formula & symmetry & case & functional & remark & highest Γ-point phonon frequency [cm⁻¹] \\
\hline
Al$_{5}$N$_{2}$P$_{2}$As & R3m & -3% uniaxial strain along [1-100] & PET-OMat-S (machine-learned potential) & without LO-TO splitting & 690 \\